Simulation summary

Q: What does DFT (r2SCAN) give for rhombohedral LiWO₃ in R3c?
A: The net magnetization is 0.00 μ_B/atom.

Q: What does DFT (r2SCAN) give for the (010) surface of WAlB in Cmcm?
A: The surface energy is 2.13 J/m^2.